First-principles data

Within r2SCAN, Ag3Au5 (Cmmm, no. 65) is found to have an interband ε2 (3 eV) of 7.8 and an interband ε2 (5 eV) of 4.3.
Within r2SCAN, Sr2Ag7In (P-4m2, no. 115) is found to have an interband ε2 (0.5 eV) of 118, an interband ε2 (0.75 eV) of 52, an interband ε2 (1 eV) of 38, an interband ε2 (1.25 eV) of 24, an interband ε2 (1.5 eV) of 16 and an interband ε2 (2 eV) of 7.5.